Calculated properties

[r²SCAN] La2Pd5Sn3 in Ibam, No. 72, Sn-119 Moessbauer spectrometry: mean IS (vs. CaSnO3 or SnO2) = 1.73 mm/s